formula & space group & case & method & remark & surface energy σ [J/m²] \\
\hline
Ti2Zn2Al (150) & Cmmm & - & DFT-r2SCAN & - & 1.70 \\
CuNi2O4 & Fd-3m & (100) surface & DFT-r2SCAN & - & 0.99 \\
SrCaMgP2 & Cmc21 & (130) surface & DFT-r2SCAN & - & 0.73 \\
Nb2B3 & Cmcm & (151) surface & DFT-r2SCAN & - & 2.73 \\
B16As8P7N (110) & I-4 & - & DFT-r2SCAN & - & 1.82 \\
Nd4Cu2O7 & C2/m & (310) surface & DFT-r2SCAN & - & 0.94 \\
Lu8Y7SbO24 & P-3m1 & (0001) surface & DFT-r2SCAN & may be polar & 1.50 \\
ZnIn2SnO6 (111) & Ibca & - & r2SCAN+rVV10 & - & 1.17 \\
La4SnO8 & C2/m & (100) surface & r2SCAN+U+rVV10 & - & 1.02 \\
Ni2O(PO4) & I4_1/amd & (001) face & DFT-r2SCAN & - & 1.03 \\
La5Si3 (101) & C2/m & - & DFT-r2SCAN & - & 0.84 \\
Co3Os4 & R-3m & (10-17) surface & DFT-r2SCAN & - & 2.43 \\
Fe2Pt3Al (010) & Cmmm & - & DFT-r2SCAN & - & 2.10 \\
8H-ZnS & P63mc & (11-21) surface & DFT-r2SCAN & - & 0.64 \\
Cu2HgSiTe2Se2 (001) & Fmm2 & - & r2SCAN+rVV10 & - & 0.45 \\
Zr3PtC (001) & Cmcm & - & r2SCAN+rVV10 & - & 2.36 \\
TlBrF (10-1) & Pm & - & r2SCAN+rVV10 & - & 0.25 \\
PrIrCl & R-3m & (0001) surface & r2SCAN+rVV10 & - & 0.13 \\
KAg2Te2 (101) & P2_1/m & - & r2SCAN+rVV10 & - & 0.40 \\
Ag8Hg3FeGe4O16 & Imm2 & (011) surface & DFT-r2SCAN & - & 0.45 \\
Co4Ga3Ge (11-20) & R3 & - & DFT-r2SCAN & - & 1.72 \\
Sr3Ga2O6 (01-12) & R3c & - & DFT-r2SCAN & - & 1.00 \\
BaPd6Ga4 (10-12) & P-6m2 & - & DFT-r2SCAN & - & 1.15 \\
CeIr3 & R-3m & (10-11) surface & DFT-r2SCAN & - & 2.02 \\